Calculated properties

| crystal | space group | theory | remark | direct absorption onset at α = 1 μm⁻¹ [eV] | theoretical absorption onset energy minus bandgap [eV] | direct absorption onset at α = 10 μm⁻¹ [eV] | direct optical absorption coefficient α at λ = 589 nm [per μm] | maximum theoretical PV efficiency for a 0.5-micrometer-thick absorber (direct absorption only) [%] |
|---|---|---|---|---|---|---|---|---|
| Fr3NdSb2O6 | P-3m1 | r2SCAN shifted to the HSE06 gap | 4f levels left out | 3.95 | 0.07 | 4.20 | 0.00 | 0.0 |
| calcium chlorite | Ccce, #68 | r2SCAN+rVV10 shifted to the HSE06 gap | - | 5.01 | 0.77 | 5.70 | 0.00 | 0.0 |
| La7Nb3W4O30 | P-1 | r2SCAN shifted to the HSE06 gap | - | 4.92 | 0.06 | 5.21 | 0.00 | 0.0 |
| C17H15ClO5 | P-1 | r2SCAN+rVV10 shifted to the HSE06 gap | - | 4.05 | 0.80 | 4.09 | 0.00 | 0.7 |
| Rb7H5S | Cmcm, #63 | r2SCAN+rVV10 shifted to the HSE06 gap | - | 3.42 | 0.02 | 4.00 | 0.00 | 1.1 |
| bismuth chromite | R3c, #161 | r2SCAN+U shifted to the HSE06 gap | - | 3.84 | 0.39 | 4.09 | 0.00 | 0.2 |
| AgAuF4 | Immm | r2SCAN+rVV10 shifted to the HSE06 gap | - | 3.61 | 0.22 | 3.74 | 0.00 | 0.8 |
| Tl3K3GeBr8 | R-3m, #166 | r2SCAN+rVV10 shifted to the HSE06 gap | - | 3.88 | 0.05 | 4.51 | 0.00 | 0.1 |
| UMg2Rb3S6 | C2/m, #12 | r2SCAN+rVV10 shifted to the HSE06 gap | - | 3.59 | 0.79 | 3.88 | 0.00 | 1.6 |
| FeCoF4 | Pnc2, #30 | r2SCAN+U shifted to the HSE06 gap | - | 3.62 | 0.03 | 6.70 | 0.00 | 0.4 |
| PuCsGeS4 | P-1, #2 | r2SCAN+rVV10 shifted to the HSE06 gap | - | 2.91 | 0.01 | 4.55 | 0.00 | 5.4 |
| Dy(SO4)F | Pnma | r2SCAN shifted to the HSE06 gap | 4f levels left out | 8.23 | 0.06 | 8.58 | 0.00 | 0.0 |